DFT results

Q: What does revTPSS give for a neutral Zr vacancy in a sheet of ZrNCl (24-atom cell) (remark: doubtful: the run may have ended in a false, metastable or unconverged electronic or spin state)?
A: The net spin moment of the cell is 4 μB and the largest spin moment on one atom is 0.496 μB.

Task: estimate the PBE+U result for HfTiSiGeO8 in I-4m2.
Answer: hole mass (harmonic mean over directions) 2.268 m_e and energy of mixing from HfTiSi2O8 and HfTiGe2O8 in the I-4m2 structure -3.712 meV/atom

Q: What does PW91 give for the (100) Si3C surface in Pmn21 (6.7 Å film)?
A: The ionization potential is 4.75 eV.

Q: What does PBE0@PBE give for the point defect Ga_In^0 in InGaPAs in R3m (28-atom cell)?
A: The calculated widest gap near the Fermi level is 1.366 eV and the calculated gap between filled and empty levels is 1.366 eV.

Q: What does DFT-PBE give for BaSr3F4I4 in I4mm?
A: The volume is 30.8 Å³ per atom.

Q: What does AM05 give for CoFe in P21/m?
A: The density of states within about 0.2 eV of the Fermi level is 0.934 states/eV per atom, the mean Fermi velocity is 3.167 10⁵ m/s, the spin polarisation near the Fermi level is -64.66 % and the largest spin moment on one atom is 2.549 μB.
Experiment gives Fe0.5Co0.5 (B2, Pm-3m) an ordered moment of 3 μB (for Fe, ordered alloy, approximate value, polarised neutron diffraction).

Task: estimate the DFT-HSE06 result for the point defect V_S^0 in BaNCSCl in P21/m (30-atom cell).
Answer: calculated widest gap near the Fermi level 5.308 eV and calculated gap between filled and empty levels 5.308 eV

Q: What does DFT-PBEsol give for the (010) surface of Ti2CoPtSi2 in P21/m (5.6 Å film)?
A: The surface energy is 2.70 J/m².